Simulation summary

| Compound | Symmetry | System | Functional | Remark | Defect formation energy [eV] |
|---|---|---|---|---|---|
| triclinic Ac₂MnO₂Se₂ | P-1, triclinic | neutral Se-site vacancy (VSe), supercell size: 28 atoms, reference: pure elements | DFT (PBEsol) | - | 3.98 |
| triclinic Hf₄SSe₄Te₃ | P1, triclinic | neutral Hf-site vacancy (VHf) (next to 2 S and 4 Se), supercell size: 24 atoms, reference: pure elements | HSE06+D3(BJ) | doubtful: it includes the strain energy of another functional's geometry | 7.63 |
| trigonal B₆P₂AsSb₃ | P3m1, trigonal | neutral Sb-site vacancy (VSb) (site 2 of 3), supercell size: 48 atoms, reference: pure elements | hybrid DFT (HSE06) | doubtful: it includes the strain energy of another functional's geometry | 4.77 |
| PbCdSn2Se4 | P-1 | neutral Pb-on-Se antisite (next to 2 Cd, 1 Pb and 3 Sn), 32-atom cell, from the pure elements | DFT (r2SCAN) | - | 2.25 |
| rhombohedral Sn₃PtS₈ | R-3m, rhombohedral | neutral Pt-on-S antisite (PtS) (next to 3 Sn), supercell size: 24 atoms, reference: pure elements | r²SCAN+rVV10 | doubtful: it includes the strain energy of another functional's geometry | 1.59 |
| vacancy-ordered double perovskite Rb2TeI6 | P4/mnc | neutral Rb vacancy, 36-atom cell, from the pure elements | DFT (r2SCAN) | - | 4.44 |
| orthorhombic PdNiAuIn | Pmmm, orthorhombic | neutral Au-site vacancy (VAu), supercell size: 32 atoms, reference: pure elements | r²SCAN+rVV10 | - | 1.55 |
| cubic CuCoCr₄S₈ | F-43m, cubic | neutral Cr-site vacancy (VCr), supercell size: 28 atoms, reference: pure elements | hybrid DFT (HSE06) | doubtful: it includes the strain energy of another functional's geometry | 5.71 |
| tetragonal ScGeSe | P4/nmm, tetragonal | neutral Se-site vacancy (VSe), supercell size: 24 atoms, reference: pure elements | hybrid DFT (HSE06) | doubtful: it includes the strain energy of another functional's geometry | 2.21 |
| NiSn2 | Fm-3m | neutral Sn interstitial, 24-atom cell, Sn-rich | hybrid DFT (HSE06) | doubtful: it includes the strain energy of another functional's geometry | 3.96 |
| rhombohedral HfZrTi₂N₄ | R-3m, rhombohedral | neutral Zr-on-Ti antisite (ZrTi), supercell size: 32 atoms, reference: pure elements | SevenNet-0 (machine-learned potential) | - | 0.28 |
| rhombohedral potassium metaborate | R-3c, rhombohedral | neutral O-site vacancy (VO) (4-fold site), supercell size: 48 atoms, reference: pure elements | DFT (r2SCAN) | - | 5.74 |
| hexagonal Zr₅Sb₃ | P6₃/mcm, hexagonal | neutral Zr-site vacancy (VZr) (5-fold site), 32-atom cell, Zr-rich growth conditions | r²SCAN-L | doubtful: it includes the strain energy of another functional's geometry | 0.83 |
| monoclinic La₃Ru₂Zn₉ | C2/m, monoclinic | neutral Ru-on-La antisite (RuLa) (17-fold site), supercell size: 28 atoms, reference: pure elements | r²SCAN+rVV10 | - | 2.86 |
| triclinic Ge₅S₂SeTe₂ | P1, triclinic | neutral Ge-on-Se antisite (GeSe), supercell size: 50 atoms, reference: pure elements | DFT (PBEsol) | doubtful | 1.34 |
| Ta4Nb | I4/m | neutral Nb vacancy, 25-atom cell, Nb-rich | TM | doubtful: it includes the strain energy of another functional's geometry | 3.46 |